compound & space group & system & functional & remark & result \\
\hline
clean MgO(100) & - & B atom (bonded to 3 F, and to O of the surface) of intact adsorbed BF3, coverage = 0.71/nm2 & PBEsol ΔSCF on r2SCAN+rVV10 geometries & not checked against measurements & E$_{B}$(B 1s) − E$_{B}$(B 1s of B bonded to 3 F in gas-phase BF$_{3}$) -4.05 eV \\
BN & F-43m & Be on B's site next to S on N's site, charge 0, atom: B with 3 N at 1.54 Å and 1 S at 1.77 Å, 1.8 Å from the defect & HSE06 ΔSCF on r2SCAN geometries & such values missed their lab check, which had only other elements & B 1s binding energy shift with respect to the pristine bulk -0.21 eV \\